First-principles data

Formula & System & Theory & Remark & Result \\
\hline
bare (110) face of tungsten & bis(acetylacetonato)dioxomolybdenum adsorbed on a full inhibitor layer of acetylacetone (enol) (bound by Hacac → C5H7O2* + ½ H2; 2.7 per nm²), less one molecule per cell,, 1.48 nm² surface unit cell & transition-state theory on rev-vdW-DF2//r²SCAN+rVV10 & not checked against measurements; with estimated vibrations & Arrhenius activation energy of molecular desorption at 250 °C 4.26 eV; log10(k_des/s⁻¹) for molecular desorption at 150 °C -27.9; log10(k_des/s⁻¹) for molecular desorption at 250 °C -18.1; log10(k_des/s⁻¹) for molecular desorption at 350 °C -11.6 \\
Cl-covered α-cristobalite SiO2(101) (Cl coverage 4.9 nm⁻²) & methoxo(methyl)bis(methylcyclopentadienyl)hafnium adsorbed, at a gas pressure of 10 Pa, in a 1.63 nm² simulation cell & transition-state theory on ωB97M-V//r²SCAN+rVV10 & not checked against measurements & log10 of the equilibrium fractional coverage by the intact molecule at 250 °C, ignoring reactions -8.0 \\
TiN (100), bare & reaction 4 PC8H18O3* → P2C16H34O5* + PC8H19O3* + PC8H17O3* + H2O* at a full inhibitor layer of octylphosphonic acid (bound by OctPO3H2 → PC8H18O3* + ½ H2; 5.0 per nm²), 1.78 nm² surface unit cell & transition-state theory on rev-vdW-DF2//r²SCAN+rVV10 & r2SCAN+rVV10 missed its lab check on layers' densities and losses; a higher saddle may lie on the way; other bonds change too; the saddle may be that of another motion; with estimated vibrations & Arrhenius E_a of the forward reaction at 250 °C 1.80 eV; log10 of the forward rate constant in s⁻¹ at 250 °C -3.9; log10 of the site-normalised forward rate (s⁻¹) at 250 °C, reverse step neglected -3.9 \\
bare noncrystalline HfO2 & reaction Ru(tmm)(CO)3 → Ru(tmm)(CO)2* + CO (Ru(tmm)(CO)3 = tricarbonyl(trimethylenemethane)ruthenium), 1.19 nm² surface unit cell & rev-vdW-DF2//r²SCAN+rVV10 & not checked against measurements; one patch of a glass that a learned potential made & energy of the adsorbed products relative to the separated reactants -0.18 eV; overall reaction energy, separated reactants to separated products 0.04 eV \\